[r2SCAN+rVV10] EuBe2N2 [I4/mcm]: density = 5.83 g/cm³, energy above competing phases = -76 meV/atom, cohesive energy = 5.25 eV/atom, states at Fermi level = 0.10 per eV per atom
[r2SCAN meta-GGA] Zr₅O₂ [C2/c, No. 15]: density = 6.77 g/cm³, energy above competing phases = 6 meV/atom, cohesive energy = 6.58 eV/atom, states at Fermi level = 0.34 per eV per atom
[r2SCAN meta-GGA] Y₃₂N₃₁ [Pm3̄m, No. 221], without spin polarization: density = 5.79 g/cm³, cohesive energy = 6.38 eV/atom, states at Fermi level = 0.069 per eV per atom
[r2SCAN meta-GGA] YbMnO₃ [Pnma, No. 62]: density = 8.50 g/cm³, energy above competing phases = -37 meV/atom, cohesive energy = 5.59 eV/atom
[r2SCAN+U] CsBa₂Co₂F₁₁ [I4/mmm, No. 139]: density = 4.45 g/cm³, energy above competing phases = -1 meV/atom
[revTPSS] Hf₅Ge₄ [Pnma, No. 62]: density = 12.01 g/cm³, states at Fermi level = 0.41 per eV per atom
[r2SCAN meta-GGA] Pd₁₂GaBi₃ [P4/mmm, No. 123]: density = 12.34 g/cm³, energy above competing phases = 14 meV/atom, cohesive energy = 3.96 eV/atom, states at Fermi level = 0.48 per eV per atom
[revTPSS] CaMg₁₁Al [C2/m, No. 12]: density = 1.82 g/cm³, states at Fermi level = 0.42 per eV per atom